| Formula | Space group | Functional | μ_0M [T] | P(E_F) [%] |
|---|---|---|---|---|
| SnGaBa4 | P-1, triclinic | r2SCAN meta-GGA | 0.040 | 46 |